DFT results

IrSn4 (Ccce) (ε_biax = -2.4% in the (010) plane) was studied in r²SCAN, where its E_strained − E_unstrained equals 14.17 meV atom⁻¹ and its avg. in-plane stress (+ = tension) equals -4.241 GPa.
ordered Mg0.75Cd0.25F2 (Cmmm) (ε_biax = -1.5% in the (100) plane) was studied in LDA, where its E_strained − E_unstrained equals 4.051 meV atom⁻¹ and its avg. in-plane stress (+ = tension) equals -3.800 GPa.
Within LDA, HfO2 (Pmn21) (+3.38% shear strain between [100] and [010]) is found to have an E_strained − E_unstrained of 3.985 meV atom⁻¹ and a τ of 3.529 GPa.
Within PET-OMat-S (machine-learned potential), CoNi4Si10 (C2/m) (-3% uniaxial deformation along [001], cell otherwise fixed) is found to have an E_strained − E_unstrained of 8.629 meV atom⁻¹ and a stress along the uniaxial loading direction (positive for tension) of -7.322 GPa.
LaNiO3 (R-3c) (+1.2% axial strain in the [1-100] direction) was studied in r²SCAN, where its E_strained − E_unstrained equals 0.283 meV atom⁻¹ and its stress along the uniaxial loading direction (positive for tension) equals 1.723 GPa.
Within GFN1-xTB (tight binding), In2Al2BP5 (Cm) (ε_biax = +2.4% in the (010) plane) is found to have an E_strained − E_unstrained of 10.54 meV atom⁻¹ and an avg. in-plane stress (+ = tension) of 3.303 GPa.
TiZnAl (P63/mmc) (-1% axial strain in the [1-100] direction) was studied in r²SCAN, where its E_strained − E_unstrained equals 1.004 meV atom⁻¹ and its stress along the uniaxial loading direction (positive for tension) equals -2.163 GPa.
Within AM05, NaSrSb (P63/mmc) (+0.5% axial strain in the [1-100] direction) is found to have an E_strained − E_unstrained of 0.039 meV atom⁻¹ and a stress along the uniaxial loading direction (positive for tension) of 0.093 GPa.
NbWC2 (Pmm2) (+3% uniaxial strain along [100]) was studied in PET-OMAD-S (machine-learned potential), where its E_strained − E_unstrained equals 17.33 meV atom⁻¹ and its stress along the uniaxial loading direction (positive for tension) equals 17.04 GPa.
Within vdW-DF2, Ga4Al2PSb5 (P3m1) (+2.25% axial strain in the [1-100] direction) is found to have an E_strained − E_unstrained of 3.124 meV atom⁻¹ and a stress along the uniaxial loading direction (positive for tension) of 1.452 GPa.
ordered Cd0.5Hg0.5Te0.75S0.25 (P1) (-3% axial strain in the [001] direction) was studied in r²SCAN, where its E_strained − E_unstrained equals 2.161 meV atom⁻¹ and its stress along the uniaxial loading direction (positive for tension) equals -0.644 GPa.
Within PET-OMAD-S+D3(BJ) (machine-learned potential), RuO4 (C2/c) (ε_biax = -1% in the (100) plane) is found to have an E_strained − E_unstrained of 0.229 meV atom⁻¹ and an avg. in-plane stress (+ = tension) of -0.253 GPa.
ordered Cs0.5Rb0.5Br0.5I0.5 (P4/mmm) (-3% uniaxial deformation along [100], cell otherwise fixed) was studied in optB88-vdW, where its E_strained − E_unstrained equals 2.606 meV atom⁻¹ and its stress along the uniaxial loading direction (positive for tension) equals -0.580 GPa.
Within PET-OMAD-S+D3(BJ) (machine-learned potential), KNbO3 (P4mm) (-1% biaxial strain in the (110) plane) is found to have an E_strained − E_unstrained of 2.076 meV atom⁻¹ and an avg. in-plane stress (+ = tension) of -2.721 GPa.
Within r²SCAN, Co3RuAg6Cu6 (Pm) (+1% uniaxial strain along [100], other dimensions held) (remark: doubtful) is found to have an E_strained − E_unstrained of 0.943 meV atom⁻¹ and a stress along the uniaxial loading direction (positive for tension) of 2.195 GPa.
Within PET-OMat-S (machine-learned potential), D019 WCo3 (P63/mmc) (+2.4% biaxial strain in the (0001) plane) is found to have an E_strained − E_unstrained of 21.27 meV atom⁻¹ and an avg. in-plane stress (+ = tension) of 12.08 GPa.